## Ru2Rh3Co5 [P3m1], Ni substituting for Ru (site 2 of 2), 25% Ni
HSE06 results
D(E) averaged from about 0.4 eV below to about 0.4 eV above E_F: 0.534 states/eV per atom
spin polarization ratio near the Fermi energy: -19.54 %
net spin magnetization integrated over the cell: 27.08 Bohr magnetons
largest atomic spin magnetic moment: 2.314 Bohr magnetons

## NbPt3 [No. 139], Pd-on-Pt substitution (site 1 of 2), doped with 16.7% palladium
HSE06 results
D(E) averaged from about 0.4 eV below to about 0.4 eV above E_F: 0.344 states/eV per atom